Computed values

TaNi14In (#123) was studied in r2SCAN meta-GGA, where its net magnetization equals 0.42 μB/atom.

RbNaPuCl6 (P-31c) was studied in r2SCAN+rVV10, where its net magnetization equals 0.44 μB/atom.